DFT results

With r²SCAN+rVV10, we obtain for the band of the antisymmetric N-H stretch of weakly hydrogen-bonded NH2 bonded to Si (2 modes per cell) at the reacting site before the step N-H* + SiMe2(NMe2)2 → N-SiMe2(NMe2)* + HNMe2 on β-Si₃N₄(0001) (NH₂: 6.0 nm⁻², NH: 6.0 nm⁻²) (lateral cell size 1.5 nm²) (remark: such values missed their lab check in r2SCAN+rVV10) a harmonic wavenumber (intensity-weighted mean) of 3600 cm-1 and a harmonic wavenumber with D in place of H of 2654 cm-1. Calculations on the vapor-phase conversion of Zn(C₂H₅)₂ and CH₃ into Zn(CH₃CH)(C₂H₅) and CH₄ by an abstraction mechanism with transition-state theory with Eckart tunneling on CCSD(T)//ωB97X-D3(BJ) (remark: this method's rates of abstraction were about tenfold off measurements; its basis overbinds saddles with such heavy atoms, so the barrier is probably too low) yield a log10 of the rate constant in cm³ molecule⁻¹ s⁻¹ (100 °C, high-pressure limit) of -18.2, a log10 of the rate constant in cm³ molecule⁻¹ s⁻¹ (200 °C, high-pressure limit) of -17.1, a log10 of the rate constant in cm³ molecule⁻¹ s⁻¹ (300 °C, high-pressure limit) of -16.4 and a log10 of the rate constant in cm³ molecule⁻¹ s⁻¹ (400 °C, high-pressure limit) of -15.8. Calculations on the reaction Al(dmap)(CH3)* → Al(CH3)* + dmap* on Al/Ni-terminated NiAl(110) (dmap: 1-dimethylamino-2-propoxide) with rev-vdW-DF2 (remark: this method puts whole depositions too far uphill) yield a reaction energy (each species adsorbed separately) of 0.76 eV. Calculations on the surface step SiHOC(CH₃)(CHC(CH₃)(O))* → acac* + SiH* on the Co/Si-terminated CoSi(100) surface (acac: acetylacetonate) with harmonic transition-state theory on optB88-vdW//rev-vdW-DF2 (remark: the same calculation in rev-vdW-DF2 missed its lab check on barriers; the barrier may be too low, as DFT didn't follow the whole path) yield a log10 of the forward rate constant in s⁻¹ (200 °C) of 2.4, a log10 of the forward rate constant in s⁻¹ (300 °C) of 4.4, a log10 of the forward rate constant in s⁻¹ (400 °C) of 5.8 and a log10 of the backward rate constant in s⁻¹ (300 °C, per site at unit coverages) of 6.7.